crystal & symmetry & functional & result \\
\hline
Ti2InGa & P4/mmm & r2SCAN & electrons per atom (filled shells, Ti 3d) 2.9; band centre from the Fermi level (filled shells, Ti 3d) -1.32 eV; electrons per atom (filled shells, In 5s) 1.1; band centre from the Fermi level (filled shells, In 5s) -6.42 eV; electrons per atom (filled shells, In 5p) 2.4; band centre from the Fermi level (filled shells, In 5p) -3.29 eV \\
AlTiVO$_{6}$ & P4$_{2}$nm & r2SCAN & electrons per atom (filled shells, O 2p) 4.9; band centre from the valence band top (filled shells, O 2p) -3.11 eV \\
Bi$_{14}$O$_{16}$(SO$_{2}$)(SO$_{4}$)$_{4}$ & C2 & r2SCAN & electrons per atom (filled shells, Bi 6s) 1.7; band centre from the valence band top (filled shells, Bi 6s) -10.06 eV; electrons per atom (filled shells, Bi 6p) 1.3; band centre from the valence band top (filled shells, Bi 6p) -5.34 eV; electrons per atom (filled shells, S 3p) 1.5; band centre from the valence band top (filled shells, S 3p) -7.50 eV \\
Tl2LaPuSe4 & P2/m & r2SCAN+rVV10 & electrons per atom (filled shells, Pu 6d) 2.0; electrons per atom (filled shells, Pu 5f) 5.3; band centre from the valence band top (filled shells, Pu 5f) -0.60 eV; electrons per atom (filled shells, Se 4p) 4.5; band centre from the valence band top (filled shells, Se 4p) -2.31 eV \\
TaCrMn$_{4}$ & F$\bar{4}$3m & r2SCAN & electrons per atom (filled shells, Ta 5d) 4.2; band centre from the Fermi level (filled shells, Ta 5d) -2.34 eV; electrons per atom (filled shells, Cr 3d) 4.9; band centre from the Fermi level (filled shells, Cr 3d) -2.24 eV; electrons per atom (filled shells, Mn 3d) 5.8; band centre from the Fermi level (filled shells, Mn 3d) -2.55 eV \\
La$_{6}$RuGa$_{2}$ & P$\bar{6}$2m & r2SCAN & electrons per atom (filled shells, La 5d) 2.2; band centre from the Fermi level (filled shells, La 5d) -1.36 eV; electrons per atom (filled shells, La 4f) 0.1; band centre from the Fermi level (filled shells, La 4f) -1.05 eV; electrons per atom (filled shells, Ru 4d) 7.3; band centre from the Fermi level (filled shells, Ru 4d) -1.98 eV \\
NaPd2S3 & P-3m1 & r2SCAN & electrons per atom (filled shells, Pd 4d) 8.8; band centre from the valence band top (filled shells, Pd 4d) -2.61 eV; electrons per atom (filled shells, S 3p) 4.6; band centre from the valence band top (filled shells, S 3p) -2.65 eV \\
Ba$_{2}$GaO$_{3}$F & P4/nmm & r2SCAN & electrons per atom (filled shells, Ba 5p) 5.9; band centre from the valence band top (filled shells, Ba 5p) -10.87 eV; electrons per atom (filled shells, Ga 4s) 0.5; band centre from the valence band top (filled shells, Ga 4s) -5.79 eV; electrons per atom (filled shells, Ga 4p) 0.8; band centre from the valence band top (filled shells, Ga 4p) -3.49 eV \\
CoIr$_{6}$Pt & C2/m & r2SCAN & electrons per atom (filled shells, Co 3d) 7.6; band centre from the Fermi level (filled shells, Co 3d) -2.74 eV; electrons per atom (filled shells, Ir 5d) 7.9; band centre from the Fermi level (filled shells, Ir 5d) -3.77 eV; electrons per atom (filled shells, Pt 5d) 8.8; band centre from the Fermi level (filled shells, Pt 5d) -4.48 eV \\
Ba$_{6}$Ru$_{3}$O$_{12}$Cl$_{2}$ & P$\bar{3}$m1 & r2SCAN & electrons per atom (filled shells, Cl 3p) 5.8; band centre from the valence band top (filled shells, Cl 3p) -3.65 eV \\
NaSrInBr$_{4}$ & Imma & r2SCAN+rVV10 & electrons per atom (filled shells, In 5s) 1.9; band centre from the valence band top (filled shells, In 5s) -2.41 eV; electrons per atom (filled shells, In 5p) 0.9; electrons per atom (filled shells, Br 4p) 5.6; band centre from the valence band top (filled shells, Br 4p) -2.44 eV \\
Y3Mg3ZnGa2 & P-62m & r2SCAN & electrons per atom (filled shells, Ga 4p) 3.0; band centre from the Fermi level (filled shells, Ga 4p) -1.55 eV \\